Computed values

formula, system, method, remark, shortest adsorbate-surface Mo-Mo bond length [Å], shortest adsorbate-to-substrate Br–Mo bond distance [Å], shortest adsorbate-to-substrate O–Mo bond distance [Å], largest Mo-Br bond length inside the adsorbate [Å], largest Mo-O bond length inside the adsorbate [Å]
adsorbed MoO2Br2 on Mo(110) with preadsorbed Br at 3.6 atoms/nm², surface cell area 1.12 nm², rev-vdW-DF2, "the layer rearranges into a higher form than its reference, and a lower one may exist; it may split as it lands", 2.41, 2.76, 2.04, 2.72, 2.12